DFT results

Compound, Case, Functional, Remark, Result
bare (-111)-oriented monoclinic HfO2 surface, "one impact of a neutral 50 eV Ne atom, incident along the normal, aimed at a point 0.1 Å from the highest Hf atom, on a line that passes 1.69 Å from O at the top and 0.10 Å from Hf 0.9 Å below the top, slab at 0 K, depths below the host's highest atom, negative above it", r2SCAN molecular dynamics, "the pseudopotentials make the closest collision's repulsion too high; one trajectory, not a mean", distance from the projectile to the nearest atom at 0.6 fs 3.46 Å; distance from the projectile to the nearest atom at 3.6 fs 2.91 Å; distance from the projectile to the nearest atom at 6.5 fs 2.41 Å; distance from the projectile to the nearest atom at 9.5 fs 1.97 Å; distance from the projectile to the nearest atom at 12.7 fs 1.34 Å; distance from the projectile to the nearest atom at 14.7 fs 1.15 Å
individual gold atom adsorbed on Si(111) whose outermost atoms are each terminated by one hydrogen atom, -, rev-vdW-DF2, the same calculation in r2SCAN+rVV10 missed its lab check on barriers; it has partly or wholly broken a bond of the surface; the program warned about an electronic state, lowest hopping diffusion barrier 0.576 eV